Computed values

[DD-PBE0 on HSE06 geometries] carbon (C) [Fd-3m], substitutional B next to substitutional N, charge -1, spin 1/2, about Cs symmetry, nucleus: C with 4 C at 1.48 to 1.55 Å, 1.48 Å from the atom with the most spin, mean of 2 alike: isotropic HFCC for ¹³C = -21.3 MHz, b(¹³C) (where A∥ = a + 2b) = 0.89 MHz, local spin population from Voronoi analysis = -0.001 electrons
[r²SCAN] amorphous indium gallium oxide with an atomic In:Ga ratio of 2:1, O atom (bonded to 2 In and 2 Ga; to 2 In and 1 Ga without the defect; 2.57 Å from the defect) at an O vacancy holding one H (charge -1; as H on metal; the missing O was bonded to 2 In and 2 Ga; nearest metals In at 1.6 Å, In at 2.0 Å, Ga at 2.2 Å, Ga at 3.0 Å and Ga at 3.3 Å) (remark: not checked against measurements; a learned potential made the glass; it may ionize in a larger cell; metals trap two of the electrons, and in HSE06 such forms are almost never as stable as charge +1; includes a lasting rearrangement of the glass; without the cell's charged background, about 0.2 eV higher per unit of positive charge; with the core hole its sign may differ): initial-state O 1s core-level shift (CLS) from the mean O binding energy in the defect-free film = -0.24 eV, initial-state O 1s core-level binding energy shift relative to the same atom in the defect-free structure = -0.12 eV
[r²SCAN] wurtzite GaN [P63mc], Ge on Ga's site next to a vacancy of Ga, net spin 3 μB at charge +1 and 2 μB at charge 0 (remark: the spin is unsure; such barriers missed their lab check, and real ones can be far lower): Marcus hole-capture barrier, q = 0 = 0.01 eV
[r2SCAN on HSE06 geometries] monoclinic ZrO2 [P21/c], Ni on Zr's site, charge +1, spin 1/2, about C1 symmetry, nucleus: O with 1 Ni at 1.93 Å and 2 Zr at 2.42 to 2.47 Å, with the most spin (remark: a lower, rearranged state exists; in a test radical the isotropic part was over 25% off the all-electron value): isotropic part of the ¹⁷O hyperfine tensor = -106 MHz, ¹⁷O dipolar hyperfine coupling T (A∥ = a_iso + 2T) = -123 MHz
[r²SCAN] copper (Cu) [Fm-3m], periodically ordered alloy containing 1 Mn_Cu per 16 Cu lattice sites, Cu15Mn (neutral, Im-3m), loaded in tension along [110] with the transverse and shear stresses relaxed: true tensile stress at 1% strain = 1.37 GPa, true tensile stress at 2.5% strain = 3.00 GPa, true tensile stress at 5% strain = 4.63 GPa, true tensile stress at 6.2% strain = 4.93 GPa, true tensile stress at 6.9% strain = 4.96 GPa, true tensile stress at 7.5% strain = 4.97 GPa
[r2SCAN+rVV10] Ag_5 on hydroxylated monoclinic HfO2(-111) (2.3 terminal, 2.3 bridging OH per nm²), lowest in energy among the flat-lying isomers: shortest Ag-Ag bond length in the cluster = 2.65 Å, d_min(O_surf) = 2.32 Å, cluster charge by Bader (QTAIM) partitioning = 0.13 e, net Hirshfeld spin moment of the cluster = 0.7 μ_B, cluster–support adhesion energy, E_adh (gas-phase cluster fixed in the adsorbed geometry as reference, positive for binding) = 2.88 eV
[r2SCAN with semicore states] amorphous gallium zinc oxide with an atomic Ga:Zn ratio of 5:1, Zn atom (bonded to 4 O at 1.91 to 2.07 Å), undefected host, quenched structure no. 3 (remark: such values missed their lab check; a learned potential made the glass): ⁶⁷Zn quadrupolar coupling constant C_Q = -12.9 MHz
[r2SCAN+rVV10] a 3-atom Mg cluster on hydroxylated α-Al2O3(0001), with 15.3 bridging OH per nm², lowest form found, unreacted with the surface (remark: this method missed its lab check; may include a change of the surface itself): E_b/n relative to isolated adatoms (positive = attractive) = 0.27 eV, adatom detachment energy (one atom, final state an isolated adatom) = 0.87 eV, E/atom above the bulk metal = 1.02 eV, binding energy per atom relative to free atoms (positive = bound) = 0.80 eV
[r²SCAN] indium phosphide (InP) [F-43m], Cu_In at the In core of the 90° Shockley partial dislocation, Burgers vector 1/6⟨112⟩, line along ⟨110⟩, glide plane (111), core structure: glide set, with the double-period reconstruction, one defect per 16.7 Å of line (remark: this method missed its lab check in Si): E_bind to the dislocation, positive when bound, E_F at 64% of E_g from the valence band maximum, q_core = 0 and q_bulk = -2 = 1.11 eV, binding energy to the dislocation in charge state +1 (positive = attractive) = 2.26 eV, binding energy to the dislocation in charge state 0 (positive = attractive) = 1.72 eV
[HISS] a Si dangling bond (backed by two Si and one Ge) near the interface of SiO2 on Si0.5Ge0.5(001) strained to Si, 0.8 Å into the Si0.5Ge0.5 from interface 2, total charge 0, reaction: Si-H + H′2 → Si-H′ + HH′ (remark: one path at one site in one model; the same calculation in HSE06 missed its lab check): relative energy of the initial configuration (zero: neutral passivated defect alone + gaseous H2) = 0.28 eV, energy of the transition state with respect to a lone neutral passivated site and a free H2 molecule = 2.83 eV, energy of the final state with respect to the neutral passivated site alone and a free H2 molecule = 0.65 eV
[r2SCAN+rVV10] Si(100)-(2×1), with one Cl on each dimer atom, etch step (*Si)SiCl3 + H2O(g) → *SiH + SiCl3(OH)(g) (H2O breaking the last Si-Si back bond; once the site has reacted with 2 Cl2), 1.18 nm² cell (remark: includes the strain of a crowded layer; its k-points omit Γ, so the gap may be too wide; may include the relief of strain in an etched pit): calculated electronic gap of the thin product slab (surface states included, no gas-phase products present) = 1.68 eV
[r2SCAN on r2SCAN+rVV10 geometries] amorphous La2Si2O7, one Ne atom (remark: not checked against measurements; a learned potential made the glass; in some cells the energy may include a settling of the glass, or the top is approximate, as no saddle converged, or the gas only turns or shifts at the saddle, or counted from a lower form of the glass, or a structure isn't fully relaxed): diffusion energy barrier ΔE_diff (top of the easiest pathway through the glass, with the lowest-energy site as zero), median value for 5 cells = 1.45 eV
[PBEsol] tetragonal (P42/nmc) HfO2 co-doped with 6.25 at.% Al and 6.25 at.% Nb (cation basis), in-plane lattice fixed to the polar phase's (001) plane at 0% biaxial strain, most stable orientation of this phase, one Hf28Al2Nb2O64 special quasirandom structure (remark: not checked against measurements; the tetragonal cell is distorted, and is tetragonal only on average): calculated E_g (counting any defect levels) = 3.23 eV
[ωB97M-V//ωB97X-D3(BJ)] homogeneous gas reaction in which MoO2(CH3)Cl and Al(CH3)3 swap ligands to yield MoO2(CH3)2 and Al(CH3)2Cl (remark: not checked against measurements): heat of reaction ΔH at 298 K = -34.3 kJ/mol, ΔG_rxn (100 °C, 1 bar) = -35.5 kJ/mol, ΔG_rxn (200 °C, 1 bar) = -35.8 kJ/mol, ΔG_rxn (300 °C, 1 bar) = -36.1 kJ/mol, ΔG_rxn (400 °C, 1 bar) = -36.4 kJ/mol
[r2SCAN+rVV10] Sr-doped, O-deficient tetragonal Hf0.5Zr0.5O2 (P42/nmc) with Sr on 6.25% of cation sites and compensating vacancies on 3.12% of O sites, in-plane lattice fixed to the polar phase's (001) plane at +2% biaxial strain, most stable orientation of this phase, one Hf15Zr15Sr2O62 special quasirandom structure (remark: the tetragonal cell is distorted, and is tetragonal only on average): average effective coordination number of O = 3.2, mean interatomic distance from O to its bonded neighbors = 2.146 Å
[a mean-field microkinetic model on RPBE//rev-vdW-DF2 (worse than guessing on published processes)] thermal ALD of CoSi on Co/Si-terminated CoSi(100) from CoCp2, then SiH4, doses: 10 Pa for 2 s then 100 Pa for 10 s, with 5 s purges (remark: this model missed its lab check; growth from the precursor alone may be false; the model has no sink for the precursor's carbon, so any that stays limits growth; no growth of CoSi, with solid C favoured; that may be false, as this functional puts deposition too far uphill): net per-cycle Co growth at 100 °C = 0.00 atoms/nm², net per-cycle Si growth at 100 °C = 0.00 atoms/nm², net per-cycle Co growth at 200 °C = 0.00 atoms/nm², net per-cycle Si growth at 200 °C = 0.00 atoms/nm², net per-cycle Co growth at 300 °C = 0.0079 atoms/nm², net per-cycle Si growth at 300 °C = 0.016 atoms/nm²